{"formula": "adsorbed Al atom (Al_ad) on free-standing monolayer 1T-SnS₂", "xc": "HSE", "remark": "depends on the cell's size; the adatom has sunk in, nearly as a split interstitial; the same atoms are lower as another defect; not checked against measurements", "formation enthalpy of the neutral defect with respect to fcc Al [eV]": 0.17}